When NbMo2S3Se3 (space group P3m1) (+1% uniaxial strain along [1-100]) is calculated with r2SCAN+D3(BJ), the density of states within about 0.2 eV of the Fermi level is 0.305 states/eV per atom, the energy relative to the unstrained cell is 1.020 meV/atom and the uniaxial stress, positive in tension is 1.726 GPa.